At the DFT-r2SCAN level, V3Mn2Ru in P4/mmm (no spin) shows a formation energy from the elements of -0.21 eV per atom.

At the DFT-r2SCAN level, calcium ferrite-type MgAl2O4 in Pnma shows a formation energy from the elements of -3.17 eV per atom. Experiment gives MgAl2O4 (spinel, Fd-3m) a formation enthalpy of -2310.4 kJ/mol, or -3.4208 eV/atom (298 K).

According to DFT-r2SCAN, rutile-type CoO2 has a formation energy from the elements of -1.12 eV per atom.

According to r2SCANh, Ag16BiGa7B8S32 in I-4 has a formation energy from the elements of -0.47 eV per atom.

According to DFT-r2SCAN, Be7TlSn8As16 in I-4 has a formation energy from the elements of -0.19 eV per atom.

At the r2SCANh level, Ag4ScIr3(SO4)8 in P-1 (non-spin-polarized) shows a formation energy from the elements of -1.31 eV per atom.

According to DFT-r2SCAN, naldrettite (Pd2Sb) has a formation energy from the elements of -0.45 eV per atom.

According to r2SCAN+rVV10, Ta2W2O11 in R-3m has a formation energy from the elements of -2.65 eV per atom.